{"formula": "TaPd6Cu5", "sg": "Cmmm", "case": "(132) surface", "xc": "RPBE", "RPBE adsorption energy of CO [eV]": -1.14}
{"formula": "Ga3Y3Si", "sg": "Imm2", "xc": "r2SCAN", "remark": "the magnetic order is undecided", "net spin moment [μB/atom]": 0.10}
{"formula": "orthorhombic YMnO3", "sg": "Pnma", "xc": "r2SCAN", "energy to create one oxygen vacancy on a crystal facet [eV]": 4.49}
{"formula": "(041)-oriented In15HoSb16 surface", "sg": "Cm", "xc": "r2SCAN+rVV10", "surface formation energy [J/m^2]": 0.49}
{"formula": "ZrSc2C2", "sg": "R-3m", "xc": "r2SCAN", "V/N [Å³ per atom]": 16.3}
{"formula": "(10-11)-oriented Ba3Si6O12N2 surface", "sg": "P-3", "xc": "r2SCAN", "surface formation energy [J/m^2]": 1.16}
{"formula": "SnCuLa", "sg": "P63/mmc", "xc": "r2SCAN", "ΔEf [eV per atom]": -0.67}
{"formula": "Zr7Te", "sg": "Fm-3m", "xc": "r2SCAN", "G [GPa]": 38, "E-modulus [GPa]": 100}